DFT results

With PBE+U, we obtain for Mg4TiSnO8 in F-43m an average electron effective mass of 0.34 m₀. Calculations on TlInP2 in R3m with MACE-MPA-0 (machine-learned potential) yield a lowest optical-branch frequency at the BZ center (negative for an imaginary mode) of 45.74 cm-1.